Pt<sub>3</sub>V<sub>2</sub>Se<sub>5</sub>Te<sub>5</sub> (space group P1, triclinic), neutral interstitial Pt (Pt<sub>i</sub>), 30 atoms per supercell by r²SCAN+rVV10 → density of states within about 0.4 eV of the Fermi level 0.330 states/eV per atom, spin polarisation near the Fermi level 28.97 %, net spin moment of the cell 5.912 μB, largest spin moment on one atom 1.628 μB
NbHf<sub>5</sub>TiC<sub>7</sub> (space group Cm, monoclinic), neutral Hf vacancy (V<sub>Hf</sub>) (site 5 of 5), 42 atoms per supercell by HSE03 → density of states within about 0.4 eV of the Fermi level 0.294 states/eV per atom
BiNi<sub>2</sub>ZrSc<sub>4</sub> (space group Fmmm, orthorhombic), Sb-for-Bi substitution (Sb<sub>Bi</sub>), substituted fraction x = 1/4 by HSE12 → density of states within about 0.4 eV of the Fermi level 0.480 states/eV per atom
Ti<sub>2</sub>ZrN<sub>3</sub> (space group P-3m1, trigonal), O-for-N substitution (O<sub>N</sub>) (site 4 of 4), substituted fraction x = 1/24 by HSE06 → density of states within about 0.4 eV of the Fermi level 0.293 states/eV per atom
rock-salt NbC (space group Fm-3m), In substituting for Nb, 1 in 16 by r2SCAN → density of states within about 0.4 eV of the Fermi level 0.355 states/eV per atom
CuCo<sub>8</sub>Sc<sub>3</sub> (space group Cm, monoclinic), Ru-for-Co substitution (Ru<sub>Co</sub>) (site 2 of 4), substituted fraction x = 1/24 by PBEsol → density of states within about 0.4 eV of the Fermi level 1.214 states/eV per atom, spin polarisation near the Fermi level -44.96 %, net spin moment of the cell 23.2 μB, largest spin moment on one atom 1.268 μB
Nb4Al2CN (space group P-3m1), Ti substituting for Nb (next to 3 C), 1 in 16 by PBEsol → density of states within about 0.4 eV of the Fermi level 0.393 states/eV per atom
FeRhSe2 (space group P-4m2), Te substituting for Se, 12.5% Te by rVV10 (remark: doubtful) → density of states within about 0.4 eV of the Fermi level 0.703 states/eV per atom, largest spin moment on one atom 2.161 μB
TiSb (space group P2<sub>1</sub>3, cubic) by HSE12s → density of states within about 0.4 eV of the Fermi level 0.443 states/eV per atom
LaCa<sub>2</sub>N<sub>2</sub> (space group R-3m, rhombohedral), neutral La on the Ca site (La<sub>Ca</sub>), 35 atoms per supercell by r²SCAN+D4+SOC → density of states within about 0.4 eV of the Fermi level 0.210 states/eV per atom
ordered Hf<sub>0.5</sub>Zr<sub>0.5</sub>Zn<sub>2</sub> (space group F-43m, cubic), neutral Zn on the Zr site (Zn<sub>Zr</sub>), 24 atoms per supercell by mBEEF → density of states within about 0.4 eV of the Fermi level 0.737 states/eV per atom
AlGa<sub>3</sub>Ca (space group I4mm, tetragonal), neutral Ga on the Al site (Ga<sub>Al</sub>), 25 atoms per supercell by r2SCAN → density of states within about 0.4 eV of the Fermi level 0.204 states/eV per atom
ScHf3Ir12 (space group P4/mmm) by r²SCAN+D3(BJ)-ATM → density of states within about 0.4 eV of the Fermi level 0.788 states/eV per atom
Y8GaGe3Te4 (space group R-3m), neutral Y vacancy (next to 3 Ge and 3 Te), 32-atom cell by LDA → density of states within about 0.4 eV of the Fermi level 0.582 states/eV per atom
Sn<sub>5</sub>Ca<sub>3</sub> (space group Cmcm, orthorhombic) by HISS → density of states within about 0.4 eV of the Fermi level 0.309 states/eV per atom
AgAu<sub>2</sub>Pd<sub>9</sub> (space group P4/mmm, tetragonal), In-for-Au substitution (In<sub>Au</sub>), substituted fraction x = 1/4 by HSE06 → density of states within about 0.4 eV of the Fermi level 0.675 states/eV per atom